{"compound": "Cd3Hg3SeTe5", "space_group": "P3m1", "system": "neutral point defect Hg_i, 36 atoms per supercell, pure elements as reference", "method": "PBEsol+D3(BJ)", "remark": "doubtful: it includes the strain energy of another functional's geometry", "formation energy [eV]": 0.5}
{"compound": "Sc4C2F", "space_group": "R-3m", "system": "(11-20) surface, 4.9 Å film", "method": "DFT (r2SCAN)", "density of states within about 0.2 eV of the Fermi level [states/eV per atom]": 0.641}
{"compound": "GaAlSe3", "space_group": "C2/m", "system": "nanosheet, 1-layer slab", "method": "PBEsol+D3(BJ)", "ionization energy [eV]": 6.2}
{"compound": "Ba2Sc2O5", "space_group": "C2/c", "system": "H substituting for O (site 2 of 4), 1 in 20", "method": "hybrid DFT (HSE06)", "largest spin moment on one atom [μB]": 0.030}
{"compound": "BaLaCuS2Se", "space_group": "Cmcm", "system": "point defect P_Se, 1 in every 6 substituted", "method": "r²SCAN+D3(BJ)-ATM", "net spin moment of the cell [μB]": 1, "largest spin moment on one atom [μB]": 0.220}
{"compound": "CaVO3", "system": "(100)-oriented film, thickness ≈ 8 Å, S substituted for the outermost O", "method": "DFT (r2SCAN)", "remark": "doubtful", "work function [eV]": 5.1}
{"compound": "(001)-oriented MoAl2 surface", "space_group": "Cmcm", "system": "t_film = 9.2 Å", "method": "r²SCAN+D3(BJ)", "surface energy [J/m²]": 2.8}
{"compound": "(101)-oriented Ta8Mo surface", "space_group": "I4/mmm", "system": "t_film = 12.3 Å", "method": "r²SCAN+rVV10+SOC", "remark": "doubtful: it includes the strain energy of another functional's geometry", "surface energy [J/m²]": 3.2}
{"compound": "(11-20)-oriented Ag2Al7 surface", "space_group": "P-31m", "system": "t_film = 5.1 Å", "method": "DFT-PBEsol", "remark": "doubtful", "density of states within about 0.2 eV of the Fermi level [states/eV per atom]": 0.293}
{"compound": "Y5ScSiSe3S2", "space_group": "Cm", "method": "DFT (r2SCAN)", "mean distance from Y to its 6 nearest neighbours [Å]": 2.846, "mean distance from Sc to its 6 nearest neighbours [Å]": 2.782}
{"compound": "(010)-oriented Au3GeSb surface", "space_group": "P-1", "system": "t_film = 6.2 Å", "method": "hybrid DFT (HSE06)", "calculated band gap [eV]": 0.0}
{"compound": "(110)-oriented PdAuIn2 surface", "space_group": "Fm-3m", "system": "t_film = 9.4 Å", "method": "DFT-PBEsol", "remark": "doubtful", "density of states within about 0.2 eV of the Fermi level [states/eV per atom]": 0.379}
{"compound": "ZrNb3C2N2", "space_group": "P4/mmm", "system": "point defect Pb_Zr, 1 in every 4 substituted", "method": "OFR2", "remark": "doubtful: it includes the strain energy of another functional's geometry", "substitution energy [eV]": 7.5}
{"compound": "LaCoSnN", "space_group": "P4/nmm", "method": "DFT (r2SCAN)", "magnetic moment [μB per atom]": 0.3}
{"compound": "Cd4FeOSe4", "space_group": "I-4", "method": "DFT (r2SCAN)", "spin polarisation near the Fermi level [%]": -95.14, "largest spin moment on one atom [μB]": 3.437}
{"compound": "W4AlSe8", "space_group": "F-43m", "method": "hybrid DFT (HSE06)", "remark": "doubtful: this method may have relaxed the cell to another structure than the given one", "density of states within about 0.4 eV of the Fermi level [states/eV per atom]": 0.276}
{"compound": "CrPO5", "space_group": "Cc", "system": "neutral point defect V_O (site 1 of 5), cell size N_atoms = 28", "method": "DFT (r2SCAN)", "largest shift of a host atom [Å]": 1.418}
{"compound": "A15 V3Pd", "space_group": "Pm-3n", "system": "point defect Si_Pd, doped with 25% silicon", "method": "DFT-PBEsol", "density of states within about 0.4 eV of the Fermi level [states/eV per atom]": 0.994}
{"compound": "Ga4SiGeTe2", "space_group": "I-4", "method": "vdW-DF-C09", "electron effective mass [electron masses]": 0.03}
{"compound": "(10-10)-oriented Ti3Cu4Ge2 surface", "space_group": "P-62m", "system": "t_film = 5.3 Å", "method": "HISS", "remark": "doubtful: it includes the strain energy of another functional's geometry", "surface energy [J/m²]": 2.2}
{"compound": "SbS", "space_group": "P-3m1", "system": "Si substituting for Sb (site 2 of 3), 1 in 24", "method": "HSE12", "remark": "doubtful: the moment doesn't fit the electron count, so bands are partly filled on this k-mesh", "calculated gap between filled and empty levels [eV]": 0.000, "net spin moment of the cell [μB]": 1.496, "largest spin moment on one atom [μB]": 0.214}
{"compound": "(10-10)-oriented RhCo surface", "space_group": "P-3m1", "system": "t_film = 11.3 Å", "method": "DFT (r2SCAN)", "mean distance to the nearest neighbour [Å]": 2.487, "distance between the film's outermost nuclei [Å]": 10.59, "shortest distance between two atoms [Å]": 2.375}
{"compound": "(001)-oriented aragonite calcium carbonate surface", "system": "t_film = 11.9 Å", "method": "r²SCAN+D3(BJ)", "ionization energy [eV]": 5.3}
{"compound": "LiTaIrAl", "space_group": "F-43m", "system": "(110) surface, 15.1 Å film", "method": "hybrid DFT (HSE06)", "remark": "doubtful: it includes the strain energy of another functional's geometry", "surface energy [J/m²]": 2.6}